When Ni3Ca4O10 [#14] is calculated with DFT (r2SCAN), the magnetic moment is 0.0 μB per atom.
We ran DFT (r2SCAN) on BeNi2Si [#31] and found that its enthalpy of formation is -0.5 eV atom⁻¹.
We ran hybrid DFT (HSE06) on Zn5GeF12 [#12] and found that its calculated fundamental gap including spin–orbit effects is 4.73 eV, its ρ is 4.67 g/cm^3 and its decomposition energy (negative if stable) is 55 meV atom⁻¹.
We ran hybrid DFT (HSE06) on Na2CuSbS4 [I-4] and found that its calculated band-gap energy is 2.1 eV.